crystal & symmetry & theory & result \\
\hline
C₁₂H₁₈ClNO₂ & P2₁ & r2SCAN+rVV10 & N 2p orbital occupancy per atom 3.9; barycentre of the filled part of the N 2p band referenced to the valence band edge E_v -7.34 eV; Cl 3p orbital occupancy per atom 5.7; barycentre of the filled part of the Cl 3p band referenced to the valence band edge E_v -0.64 eV \\
VPd2Pt & I4/mmm & r2SCAN meta-GGA & absolute local spin moment on V including SOC 1.47 μB \\